{"compound": "P3-NaVS2", "method": "r2SCAN", "calculated direct gap E_g^dir [eV]": 0.55}
{"compound": "trigonal trimagnesium dibismuthide", "method": "r2SCAN+rVV10", "calculated direct gap E_g^dir [eV]": 0.45}
{"compound": "CsScTe2", "space_group": "I-42d", "method": "r2SCANh", "calculated direct gap E_g^dir [eV]": 2.95, "volumetric mass density [g cm⁻³]": 3.92, "energy above the convex hull of competing phases [meV/atom]": 129}
{"compound": "MgFeSn2O6", "space_group": "P1", "method": "r2SCAN+U", "calculated direct gap E_g^dir [eV]": 1.20}
{"compound": "Ba3BiO3Br3", "space_group": "Pnma", "method": "HSE06", "calculated direct gap E_g^dir [eV]": 4.98}
{"compound": "Ba3Pb4Te7", "space_group": "R3", "method": "HSE06", "calculated direct gap E_g^dir [eV]": 2.32}
{"compound": "Gd2S3-type scandium(III) oxide", "space_group": "Pnma", "method": "HSE06", "calculated direct gap E_g^dir [eV]": 4.04, "volumetric mass density [g cm⁻³]": 4.44, "energy above the convex hull of competing phases [meV/atom]": 180, "experimental value": "Sc2O3 (bixbyite, Ia-3): band gap 6.3 eV; Sc2O3 (cubic, Ia-3): density 3.864 g/cm³ (298 K)"}
{"compound": "LiCr5S8", "space_group": "P-1", "method": "r2SCAN", "calculated direct gap E_g^dir [eV]": 1.00}
{"compound": "Cs2Sn2Se5", "space_group": "I-42m", "method": "HSE06", "calculated direct gap E_g^dir [eV]": 2.14}
{"compound": "BaMg4GeAs2", "space_group": "P4/mmm", "method": "HSE06", "calculated direct gap E_g^dir [eV]": 0.87}
{"compound": "CaSn2P2", "space_group": "P6_3/mmc", "method": "HSE06", "calculated direct gap E_g^dir [eV]": 1.49}
{"compound": "CuIrS3", "space_group": "Cmc2_1", "method": "HSE06", "calculated direct gap E_g^dir [eV]": 1.69}
{"compound": "Cs2HfO3", "space_group": "C2/m", "method": "HSE06", "calculated direct gap E_g^dir [eV]": 4.14}
{"compound": "PbF2", "space_group": "Pnma", "method": "r2SCAN", "calculated direct gap E_g^dir [eV]": 4.72, "experimental value": "PbF2 (CaF2 type, Fm-3m): band gap 5.0 eV (approximate)"}
{"compound": "YAsTe", "space_group": "Pnma", "method": "PBE", "calculated direct gap E_g^dir [eV]": 0.30}
{"compound": "Lu2CoIrO6", "space_group": "P2_1/c", "method": "r2SCAN+U", "calculated direct gap E_g^dir [eV]": 0.22}